Simulation summary

Task: estimate the DFT (PBEsol) result for Mn₄Ru₈SbAs₃ [Pm3̄m] (uniaxial strain ε = -0.75% along [001]).
Answer: DOS within ~0.4 eV of E_F 0.609 states/eV per atom, spin polarization near E_F 75.10 %, largest on-site spin moment 3.397 μB, strain energy per atom 0.557 meV/atom and stress along the uniaxial loading direction (positive for tension) -1.704 GPa

Q: What does r2SCAN meta-GGA give for MgAu₄As₂ [P4₂/mnm] (keeping the MgAu₄P₂ lattice)?
A: The DOS within ~0.4 eV of E_F is 0.180 states/eV per atom.

Q: What does r2SCAN+SOC give for Nb₂W₂CN₂ [C2] (C2 site ordering)?
A: The DOS within ~0.4 eV of E_F is 0.334 states/eV per atom.

Q: What does DFT (PBEsol) give for CrN [I4/mmm] (under biaxial strain of +2% in the (110) plane)?
A: The DOS within ~0.4 eV of E_F is 0.795 states/eV per atom, the largest on-site spin moment is 2.157 μB, the strain energy per atom is 11.96 meV/atom and the mean in-plane stress σ_∥ (positive = tensile) is 11.74 GPa.
Experiment gives unstrained CrN (phase not stated) an ordered moment of 2.36 μB (for Cr, 4.2 K, low-temperature distorted phase, neutron diffraction).